Simulation summary

Calculations on phenol adsorbed on bare TiN(100) slab (1.16 nm² cell, gas at 10 Pa) with transition-state theory on rev-vdW-DF2//r2SCAN+rVV10 (remark: not checked against measurements) yield a log10(equilibrium coverage) of the molecularly adsorbed species at 250 °C, as a fraction of sites and with reactions neglected of -4.9.
Calculations on a S_O center in bixbyite In₂O₃ (Ia-3) (neutral, 1e20 defects/cm³) with r2SCAN + T-matrix and Boltzmann transport (remark: this method missed its lab check) yield a lattice thermal conductivity κL at 200 K of 19.7 W/mK, a lattice thermal conductivity κL at 400 K of 8.96 W/mK and a lattice thermal conductivity κL at 600 K of 6.05 W/mK.
Calculations on neutral loss of PF₃ on electron ionization of gaseous Ru(CO)(PF₃) (products: Ru(CO)⁺ + PF₃ + 2 e⁻) with PBE0-D3(BJ)//ωB97X-D3(BJ) (remark: not checked against measurements; a ground state's spin is unsure) yield a 0 K thermochemical threshold energy of 9.26 eV.
With r2SCAN+rVV10, we obtain for the band of the symmetric C-H stretch of CH3 bonded to C (one mode per cell) at the reacting site after the step EtSH → SEt* + H* (EtSH dissociates at a bond to H) on bare Ru(0001) (1.0 nm² cell) (remark: not checked against measurements; the product may have lower forms) an out-of-plane IR intensity per cell of 4.1 km/mol.
With PBEsol on r2SCAN+rVV10 geometries, we obtain for the Hf-on-Nb substitutional defect at the 180° ferroelectric domain wall parallel to (11-20) in R3c LiNbO₃ (the Y wall, charge -1, defect at (0, 0, 0) of the non-polar parent's rhombohedral cell, one defect per 82 Å² of wall) (remark: not checked against measurements; uncorrected for its images' field, which can attract the wall) an energy barrier for the domain wall to step through the defect in the easier direction of 0.127 eV, an energy barrier for the domain wall to step through the defect in the harder direction of 0.128 eV, a ΔE_barrier for the DW to pass the defect, overall, easier direction of 0.244 eV and an overall DW propagation barrier across the defect site (harder direction) of 0.246 eV.
Calculations on C on O's site next to interstitial H in monoclinic HfO2 (P21/c) (charge -1, on the O site with 4 Hf at 2.14 to 2.25 Å) with DFT-r2SCAN (remark: such values missed their lab check, which had only other elements; the frozen core may make Hf's shifts 10 to 20% too large) yield an initial-state Hf 4f core-level binding energy shift relative to the pristine crystal for an atom 2.1 Å from the defect center of -0.65 eV, an initial-state Hf 4f core-level binding energy shift relative to the pristine crystal for an atom 2.2 Å from the defect center of -0.53 eV, an initial-state Hf 4f core-level binding energy shift relative to the pristine crystal for an atom 2.3 Å from the defect center of -0.60 eV and an initial-state Hf 4f core-level binding energy shift relative to the pristine crystal for an atom 2.7 Å from the defect center of -0.47 eV.
With DFT-HSE06, we obtain for the (V_Si–As_Si) defect complex in Si-I (charge 0, spin 1/2, about Cs symmetry, nucleus: Si with 4 Si at 2.36 Å, 5.91 Å from the atom with the most spin) (remark: the isotropic part lacks core polarization) a ²⁹Si principal hyperfine coupling constant (smallest in magnitude) of -9.48 MHz, a median-magnitude eigenvalue of A(²⁹Si) of -9.88 MHz and a largest-magnitude principal component of A(²⁹Si) of -15.5 MHz.
With DFT-HSE06, we obtain for chlorine on oxygen's site in a stack of monoclinic HfO₂(010) sandwiched between Pt(111) electrodes (2.1 Å from the electrode's outer plane at interface 1, at a site bonded to 2 Hf + 1 Pt, 9.4×10¹³ per cm²) (remark: one site in one model; run without spin; only its sign was checked against measurements) a shift in electron barrier height (positive if the EWF increases) of -0.26 eV.
Calculations on gaseous GaMe2(OSiMe3) (name: dimethyl(trimethylsiloxo)gallium) with r2SCAN-D4//ωB97X-D3(BJ) (remark: not checked against measurements) yield a vertical ionisation energy (VIE) of 8.74 eV, an adiabatic ionization potential of 8.38 eV, an EA (adiabatic) of 0.30 eV and an anion vertical electron detachment energy (VEDE) of 1.28 eV.
With PBEsol at r2SCAN's lattice, we obtain for substitutional vanadium on the Si site paired with substitutional Cl on the C site in 4H-SiC (4H polytype, charge -1, Cs symmetry) a mean separation of the defect's chlorine atom from 2 neighbouring silicon atoms of 2.297 Å.
Calculations on the reaction Al-O + H2O → Al-OH + H-O of one molecule with one Al-O bond in amorphous-phase Zr₂Al₂O₇ (at one 1.79 Å bond picked for a low product, with the attacked Al bonded to 4 O, and the leaving O to 2 Al and 1 Zr at angles of 112° and 135° to the bond) with r2SCAN+rVV10 (remark: this method missed its lab check on reaction energies; a learned potential made the glass; other bonds change too; the search is unsure in glasses with a metal; the molecule falls apart with no barrier; the attacked bond doesn't fully break) yield a ΔrG at 25 °C and gas partial pressures of 1 bar each of -0.25 eV, a ΔrG at 400 °C and gas partial pressures of 1 bar each of 0.42 eV and a ΔrG at 900 °C and gas partial pressures of 1 bar each of 1.28 eV.
Calculations on MoO₂Cl₂* → MoO₂Cl* + Cl* on Si-terminated tetragonal MoSi₂(112) with 16.9 preadsorbed Si atoms/nm² (1.24 nm² cell) with harmonic transition-state theory on RPBE//rev-vdW-DF2 (remark: the layer has a lower arrangement that the search missed; the surface itself rearranges; counts from the reactant's rearranged layer; may be too fast, as any rise to the separated fragments isn't counted) yield a common logarithm of the reaction probability per molecule striking the surface from the gas at 300 °C of -0.1.
With rev-vdW-DF2, we obtain for one oxygen atom incorporated on the silicon sublattice of CoSi at 4.4 Å below the Co/Si-terminated (100) face (O relaxes off the site) a vertical position of O above the clean surface's outermost atoms of -3.85 Å, an off-site relaxation distance of oxygen of 1.15 Å, a distance from the oxygen atom to its nearest silicon neighbor of 1.73 Å, a distance from the oxygen atom to its nearest cobalt neighbor of 1.89 Å, an atoms-in-molecules (AIM) charge of oxygen of -1.25 e and a Δr_max (host atoms) of 0.15 Å.
Calculations on Mo(NH)F₆ on β-Mo₂N(001) with both Mo and N atoms in the terminating layer with RPBE//rev-vdW-DF2 (remark: the same calculation in rev-vdW-DF2 missed its lab check; some starts fell apart, so it may be short-lived) yield a formation energy relative to Mo(s), HF(g), NH₃(g) and H₂(g) of -3.14 eV.
Calculations on the reaction O-H* + HfCl4 → O-HfCl3* + HCl at a full inhibitor layer of bis(dimethylamino)dimethylsilane (bound by SiMe2(NMe2)2 + H* → SiC4H12N* + C2H7N; 3.1 per nm²), less one molecule per cell, on amorphous Ta₂O₅ film surface with an areal OH density of 4.7/nm² (1.27 nm² cell) with optB88-vdW//r2SCAN+rVV10 (remark: not checked against measurements; one patch of a glass that a learned potential made; other bonds change too; the slab has a lower form) yield an energy of the transition state with respect to the separated reactants of -0.43 eV, an ETS(inhibited) − ETS(uninhibited), each at its best site of 0.90 eV and a ΔE, separated reactants → separated products of -0.32 eV.
With CCSD(T)//ωB97X-D3(BJ), we obtain for the H-loss channel forming NiBr⁻ in DEA to gaseous NiHBr (remark: not checked against measurements; a ground state's spin is unsure) a 0 K thermochemical threshold energy of 0.97 eV.
Calculations on the aqueous cleavage of the Si-Ge bond of SiH2(GeH3)-GeH3 (a cluster model of SiGe) by HF2⁻ with NH4⁺ (3 further explicit waters, etchant at 1 mol/L, its parts already together, an alternative to the lowest path found, associative path) with LC-ωPBE-D3(BJ)/SMD//B3LYP-D4 (remark: this method missed its lab check; ωB97M-V's barriers for Ge and SiGe are far above those from measured etch rates) yield a ΔG‡(25 °C, largest rise from reactants or any earlier minimum) of 104.8 kJ mol⁻¹.
With DFT-r2SCAN, we obtain for a Pb_Si center in alpha-quartz SiO₂ (P3₂21) (charge 0) (remark: such values missed their lab check) an O 1s core-electron binding energy shift ΔCEBE referenced to defect-free bulk (initial-state model, mean of 4 atoms at a distance of 2.0 Å from the defect centre) of 0.12 eV, an initial-state O 1s core-level binding energy shift relative to the pristine crystal for an atom 3.4 Å from the defect center of 0.16 eV, an oxygen 1s initial-state chemical shift in binding energy, referenced to the perfect lattice and averaged over the 4 atoms in the lower-valued of 2 distinct sets lying 3.5 Å from the centre of the defect of 0.11 eV, an initial-state ΔEB(O 1s) w.r.t. perfect crystal (one atom at r = 3.5 Å from defect center, higher-valued of 2 site types at this r) of 0.15 eV and an initial-state O 1s core-level binding energy shift relative to the pristine crystal for an atom 4.0 Å from the defect center of -0.05 eV.
Calculations on the gas-phase ion-pair formation e⁻ + InEtCl2 → InEtCl⁺ + Cl⁻ + e⁻ with CCSD(T)//ωB97X-D3(BJ) (remark: not checked against measurements) yield a 0 K thermochemical threshold energy of 7.23 eV.
With LAK on r2SCAN geometries, we obtain for an O atom (bonded to 1 In and 2 Ga; 2.55 Å from the defect) at an O vacancy holding one H (charge -1; as H on metal; the missing O was bonded to 3 Ga; nearest metals Ga at 1.8 Å, Ga at 2.2 Å, Ga at 2.4 Å, Ga at 2.8 Å and Zn at 3.2 Å) in amorphous In-Ga-Zn oxide (In:Ga:Zn = 1:4:1) (remark: such values missed their lab check; a learned potential made the glass; it may ionize in a larger cell; metals trap two of the electrons, and in HSE06 such forms are almost never as stable as charge +1) a nuclear quadrupole coupling constant C_Q of ¹⁷O of 6.13 MHz.
With r2SCAN-D4//ωB97X-D3(BJ), we obtain for the gas-phase dissociative ionization e⁻ + ZnMe(O2CH) → ZnMe⁺ + O2CH + 2 e⁻ (remark: not checked against measurements) a 0 K thermochemical threshold energy of 11.76 eV.
With ωB97M-V/SMD//B3LYP-D4 with no outer waters, we obtain for the [Pb(C₂O₄)(H₂O)₂] species in an aqueous medium (distorted seesaw, singlet, ligand bound by 2 carboxyl O; ligand, in any protonation state: oxalate) a min. WBI, Pb–O(ligand carboxyl) of 0.31, a greatest Wiberg BO of any Pb–O(carboxy) bond of 0.35, a minimum Pb–water Wiberg bond order of 0.19 and a largest Pb–O(water) Wiberg bond index of 0.26.
Calculations on regular network O atom close to the interface of amorphous HfO₂ on amorphous In₃GaZn₂O₈ (2.8 Å into the amorphous In3GaZn2O8 from interface 2, total charge +1, reaction: O-H → H on another O, sought towards the channel's middle) with DFT-r2SCAN (remark: one path at one site in one model; an end point may not be fully relaxed; the products have a lower arrangement; not checked against measurements) yield a barrier height for the reverse reaction of 0.44 eV.
With HSE06 on r2SCAN geometries, we obtain for an O atom (bonded to 3 In at 2.00 to 2.13 Å) in amorphous ternary oxide containing indium and gallium in a mole ratio of 1 to 1 (defect-free, quenched sample 4) (remark: such values missed their lab check; a learned potential made the glass) a nuclear quadrupole coupling constant C_Q of ¹⁷O of 4.40 MHz.